1. non-crystalline Ga-Zn oxide of metal composition Ga:Zn = 2:1, O atom (bonded to 3 Ga; to 4 Ga without the defect; 2.71 Å from the defect) at an O vacancy holding two H (charge 0; as two H on metals; the missing O was bonded to 2 Ga and 1 Zn; nearest metals Ga at 2.0 Å, Zn at 2.0 Å, Ga at 2.3 Å, Ga at 3.2 Å and Ga at 3.2 Å): DFT-r2SCAN (remark: such values missed their lab check; a learned potential made the glass) oxygen-17 quadrupolar coupling C_Q 4.04 MHz, asymmetry η_Q of the quadrupole coupling tensor 0.58